ZrCuAl (10-10) [P-62m, No. 189], d_slab = 22.7 Å | r²SCAN | surface formation energy 2.18 J m⁻²
BaMg2Ag2Ga2 (10-11) [R-3m, No. 166], d_slab = 3.9 Å | PET-MAD-S 1.6 (machine-learned potential) | surface formation energy 0.93 J m⁻²
Mg4IrPtSi2 [P-6m2], (11-20) surface, 4.2 Å film | rMS-RPBEl (remark: doubtful: it includes the strain energy of another functional's geometry) | surface formation energy 1.23 J m⁻²
La5Zn4Al (1 0 1) [P4/mmm, No. 123], d_slab = 10.9 Å | GGA-PBEsol | surface formation energy 1.14 J m⁻²
Zr4Ru (1 0 0) [I4/m, No. 87], d_slab = 11.7 Å | HSEsol (remark: doubtful: it includes the strain energy of another functional's geometry) | surface formation energy 2.16 J m⁻²
Ca6ZnAl (1 0 0) [I4/mmm, No. 139], d_slab = 5.3 Å | PET-OMat-S (machine-learned potential) | surface formation energy 0.47 J m⁻²
Heusler ScCu2Ga [Fm-3m], (110) surface, 8.6 Å film | WC (remark: doubtful: it includes the strain energy of another functional's geometry) | surface formation energy 1.80 J m⁻²
cadmium telluride (0 0 1) [P4_2/mnm, No. 136], d_slab = 11.5 Å | PET-MAD-S 1.6 (machine-learned potential) | surface formation energy 0.29 J m⁻²
Pb3Sn2S3Se2 (1 0 0) [I4mm, No. 107], d_slab = 8.4 Å | GGA-PBEsol | surface formation energy 0.29 J m⁻²
Pt2NiSi4 (11-20) [R-3m, No. 166], d_slab = 3.8 Å | HSE06 (remark: doubtful: it includes the strain energy of another functional's geometry) | surface formation energy 1.34 J m⁻²
PbSnSSe (11-20) [R3m, No. 160], d_slab = 10.5 Å | r²SCAN (remark: doubtful: the cells may differ in a second way, such as a distortion that only some of them made, so their differences needn't come from the stated change) | surface formation energy 0.32 J m⁻²
TiAl8 (0 0 1) [I4/mmm, No. 139], d_slab = 7.8 Å | GGA-PBEsol | surface formation energy 1.35 J m⁻²